DFT results

## InGaZnO4 (P2/m), defect pair of a substitutional Mg impurity at the Zn site and interstitial F (Mg(Zn)–F(i)), Ga and Zn ordered in rows, charge 0, spin 1/2, about C1 symmetry, nucleus: In with 6 O at 2.16 to 2.23 Å, 5.09 Å from the atom with the most spin
PBEsol on HSE06 geometries results
remark: a lower, rearranged state exists
quadrupole coupling eQVzz/h of ¹¹⁵In: 188 MHz
net spin on the atom (in its Voronoi cell): -0.001 electrons